LuIn3 in Pm-3m; PET-OMAD-S (machine-learned potential); bulk modulus: 63 GPa
Bi₂LuO₄Br in P4/mmm, no. 123; PET-OMAD-S (machine-learned potential); bulk modulus: 80 GPa